Calculated properties

compound	symmetry	functional	remark	result
Co2MnGe	P4/mmm	DFT-r2SCAN	-	logarithmic volume derivative of the magnetic moment 0.31; inverse volume compressibility 207 GPa
Sc4ZrCo5	P4/mmm	DFT-r2SCAN	-	logarithmic volume derivative of the magnetic moment 1.90; inverse volume compressibility 107 GPa
MgFeP	Pnma	DFT-r2SCAN	-	logarithmic volume derivative of the magnetic moment 0.89; inverse volume compressibility 92.1 GPa
Mn4SnS8	R-3m	DFT-r2SCAN	-	logarithmic volume derivative of the magnetic moment 0.36; inverse volume compressibility 39.0 GPa
Fe2VTe4	C2/m	DFT-r2SCAN	-	logarithmic volume derivative of the magnetic moment 0.19
Ca2FeAlAsO3	P4/nmm	DFT-r2SCAN	-	logarithmic volume derivative of the magnetic moment 0.82; inverse volume compressibility 108 GPa
V2NiPd6	Fmmm	DFT-r2SCAN	-	logarithmic volume derivative of the magnetic moment 2.42; inverse volume compressibility 181 GPa
L10 NiPt	-	DFT-r2SCAN	-	logarithmic volume derivative of the magnetic moment 0.95; inverse volume compressibility 232 GPa
Mn3FeSi4	R3	DFT-r2SCAN	-	logarithmic volume derivative of the magnetic moment 1.16; inverse volume compressibility 188 GPa
ScNbSn	P4/nmm	DFT-r2SCAN	-	logarithmic volume derivative of the magnetic moment -0.18; inverse volume compressibility 103 GPa
Fe5Ni	Cmmm	DFT-r2SCAN	-	logarithmic volume derivative of the magnetic moment 0.49; inverse volume compressibility 182 GPa
BaCa5	P-62m	DFT-r2SCAN	-	logarithmic volume derivative of the magnetic moment -0.42; inverse volume compressibility 14.9 GPa
Y2Ga3	Cmcm	DFT-r2SCAN	-	logarithmic volume derivative of the magnetic moment -1.93; inverse volume compressibility 75.6 GPa
LaFe	Fmmm	r2SCAN+rVV10	-	logarithmic volume derivative of the magnetic moment 0.64; inverse volume compressibility 23.2 GPa
Tb6Mn23	Fm-3m	DFT-r2SCAN	4f moments left out	logarithmic volume derivative of the magnetic moment 0.60; inverse volume compressibility 66.8 GPa
CuPtAsO6	P-31c	DFT-r2SCAN	-	logarithmic volume derivative of the magnetic moment 0.05; inverse volume compressibility 153 GPa